1. a free-standing (011) film of 8 cation layers cut from polar orthorhombic (Pca21) HfO2, polar axis c, with 1 × (O²⁻ added on the positive face and O²⁻ taken off on the negative face) per 37 Å² cell: LDA on r2SCAN+rVV10 geometries (remark: not checked against measurements) parent-crystal ΔE vs. bulk monoclinic (P21/c) 48.6 meV per cation
2. a free-standing (001) film of 8 cation layers cut from tetragonal (P42/nmc) Hf0.5Zr0.5O2, indexed on a 3.6 × 3.6 × 5.2 Å cell, Hf and Zr in alternate planes, in-plane lattice relaxed, with areas as cut, bare: r2SCAN+rVV10 (remark: not checked against measurements) parent-crystal ΔE vs. bulk monoclinic (P21/c) 94.5 meV per cation
3. a free-standing (112) film of 8 cation layers cut from tetragonal (P42/nmc) ZrO2, indexed on a 3.6 × 3.6 × 5.2 Å cell, with 1 HCl taken up on each face per 37 Å² cell: r2SCAN+rVV10 (remark: not checked against measurements) parent-crystal ΔE vs. bulk monoclinic (P21/c) 60.9 meV per cation